Calculated properties

| formula | system | functional | remark | shift on doping of the lowest level into which the valence band edge splits (minority spin) [eV] | spectral weight of the lowest level into which the valence band edge splits (minority spin) [%] | shift on doping of the second-lowest level into which the valence band edge splits (minority spin) [eV] | spectral weight of the second-lowest level into which the valence band edge splits (minority spin) [%] | shift on doping of the third-lowest level into which the valence band edge splits (minority spin) [eV] | spectral weight of the third-lowest level into which the valence band edge splits (minority spin) [%] |
|---|---|---|---|---|---|---|---|---|---|
| SiC (polytype 3C, space group F-43m, dopant Be, Si-site dopant occupancy 3.12%, concentration 1.5×10²¹ cm⁻³) | non-SOC calculation, ordered array of charge-neutral dopants, undoped r2SCAN cell parameters, dopant point group 3m | DFT-r2SCAN | not checked against measurements; another form is close in energy, and other methods may prefer it; its carriers are neither clearly free nor bound; the valence band edge is ill-defined | -0.527 | 7 | -0.195 | 22 | 0.170 | 59 |